DFT results

formula & space group & case & theory & remark & lattice relaxation energy in charge state -1, starting from the relaxed structure of charge state -2 [eV] & Huang–Rhys factor S for relaxation in charge state -1 from the geometry of charge state -2 & effective vibrational energy ħΩ of the charge -1 state along the -1/-2 configuration coordinate [meV] & lattice relaxation energy in charge state -2, starting from the relaxed structure of charge state -1 [eV] & Huang–Rhys factor S for relaxation in charge state -2 from the geometry of charge state -1 & effective vibrational energy ħΩ of the charge -2 state along the -1/-2 configuration coordinate [meV] \\
\hline
quartz (silica) & P3$_2$21, trigonal & Se dopant on an O site, net spin moment: 1 μB for charge -1, 0 μB for charge -2, metastable defect configuration for charge -1 & DFT-HSE06 & one charge is never the lowest (negative U); such values missed their lab check & 0.99 & 36 & 20 & 1.07 & 38 & 21 \\